{"compound": "AlWO4(001) surface", "space_group": "No. 14", "system": "10.0 Å thick film", "method": "r2SCAN meta-GGA", "average DOS within approximately ±0.2 eV of the Fermi level [states/eV per atom]": 0.412}
{"compound": "ZrAg2K2S4", "space_group": "No. 21", "method": "r2SCAN50", "calculated energy gap [eV]": 5.43}
{"compound": "LaRb3Cl6", "space_group": "No. 148", "method": "r2SCAN+D3(BJ)", "calculated largest spacing between adjacent energy levels near the Fermi level [eV]": 5.463, "calculated E_LUMO − E_HOMO [eV]": 5.463}
{"compound": "Ru2CoNi", "space_group": "P-6m2", "system": "(11-20) surface, 3.9 Å film", "method": "PBEsol+DMFT", "largest screened d-shell local moment in the paramagnetic phase [μB]": 1.219, "max. instantaneous d moment [μB]": 1.778, "mass enhancement m*/m": 2.220}
{"compound": "SbS", "space_group": "No. 164", "system": "Bi_Sb (site 2 of 3), 1-in-18 replacement", "method": "r2SCAN+D3(BJ)", "remark": "doubtful: the cells may differ in a second way, such as a distortion that only some of them made, so their differences needn't come from the stated change", "cell parameter a [Å]": 3.966, "length of lattice vector c [Å]": 23.03, "ΔV_atom/V_atom [%]": 1.655}
{"compound": "PdBaO3(010) surface", "space_group": "No. 12", "system": "11.3 Å thick film", "method": "HSE06 hybrid DFT", "conduction band minimum below the vacuum level [eV]": 3.19}
{"compound": "SrCaZnP2", "space_group": "Cmc21", "system": "(100) surface, 8.2 Å film", "method": "DFT-LDA", "E_vac − E_VBM [eV]": 3.93}
{"compound": "NbRuP", "space_group": "Pnma", "method": "DFT (PBEsol)", "E_f [eV/atom]": -0.94}